Computed values

Calculations on a Ti_Al center in Fe2AlO4 spinel (substituted fraction x = 1/4) with DFT (PBEsol) yield a substitution energy of -0.71 eV.
With DFT-LDA, we obtain for Te substituting for Se in Ag2Se [P212121] (1 in 8) (remark: doubtful: it includes the strain energy of another functional's geometry) a substitution energy of 0.20 eV.
With DFT-LDA, we obtain for a Si_Ga center (next to 1 As and 3 P) in Ga3PAsSb [P3m1] (substituted fraction x = 1/12) (remark: doubtful: it includes the strain energy of another functional's geometry) a substitution energy of 1.20 eV.
Calculations on a N_O center in Na2MoO4 [I4_1/amd] (substituted fraction x = 1/16) with r2SCAN meta-GGA yield a substitution energy of 5.17 eV.
With PET-OMat-S (machine-learned potential), we obtain for an Ag_Si center in GeSi2O6 [C2] (substituted fraction x = 1/8) a substitution energy of 11.47 eV.
With SCAN, we obtain for a S_Se center (2-fold site) in Ba3SrH6N2Se12 [P-6] (substituted fraction x = 1/12) (remark: doubtful: it includes the strain energy of another functional's geometry) a substitution energy of -0.27 eV.
With revTPSS, we obtain for Ni substituting for Ir in C15 CaIr2 [Fd-3m] (1 in 16) (remark: doubtful: it includes the strain energy of another functional's geometry) a substitution energy of 0.12 eV.
Calculations on a Pt_Ir center in Ru5Ir [R32] (substituted fraction x = 1/4) with PET-OMat-S (machine-learned potential) yield a substitution energy of 0.32 eV.